Calculated properties

Within r2SCAN+U and HSE06, KMnO₁₂P₄ in C2/m, monoclinic is found to have a highest infrared-active longitudinal optical mode frequency of 1330 cm^-1.